{"formula": "Co5Pd4Ni", "sg": "P3m1", "case": "+1% uniaxial strain along [1-100]", "xc": "EAM (force field)", "volume per atom [Å³/atom]": 12.8}
{"formula": "O4Rb3Re", "sg": "Imm2", "xc": "HSEsol", "remark": "doubtful", "hole eff. mass (directional harmonic avg.) [m0]": 3.755}